According to r2SCAN, In4RhPt (space group Pmmn, No. 59) (superlattice with 2/2 periodicity) has an average distance between Pt and its 8 nearest neighbours of 2.779 angstrom.